DFT results

Ba3MgRu2O9 in P63/mmc, (10-10) surface, ending in Ba2O2 (out of Ba2Ru2O2) over 2 O, 2 Ru (out of Ba2Ru2O2) and 4 O, from the bulk band edges / r²SCAN / E_vac − E_VBM 3.41 eV
K₃La(AsO₄)₂(001) slab in P2₁, terminated by O (out of KAsO), with KAs (out of KAsO) and O beneath, from the bulk band edges / HSE / E_vac − E_VBM 8.16 eV
BaTi2O5 in C2/m, (010) surface, ending in BaTi2O5 over BaTi2O5, from the bulk band edges / r²SCAN / E_vac − E_VBM 5.40 eV
delafossite CuScO₂(11-20) slab in R-3m, CuScO₂-terminated, with CuScO₂ beneath, from the bulk band edges / HSE / E_vac − E_VBM 4.81 eV